Simulation summary

Calculations on the point defect V_{Ba}^{0} (14-fold site) in Ba5Sb3 (P6_3/mcm, No. 193) (Sb-rich case, periodic cell with 32 atoms) with DFT (PBEsol) yield a ΔEf of -0.63 eV.
With PET-OMat-S (machine-learned potential), we obtain for La2Ba2SbAs (Cmcm, No. 63) a bulk modulus B of 30 GPa.